Simulation summary

When the Zn–Zn complex (Zn_Al–Zn_Al) in AlN (charge -1, spin 1/2, about Cs symmetry, nucleus: Zn with 4 N at 1.99 to 2.04 Å, part of the defect, 2.03 Å from the atom with the most spin) is calculated with DFT-HSE06 (remark: the isotropic part lacks core polarization), the isotropic hyperfine coupling constant of ⁶⁷Zn is -30.2 MHz and the axial component (A∥ − A_iso)/2 of the ⁶⁷Zn hyperfine tensor is 4.83 MHz.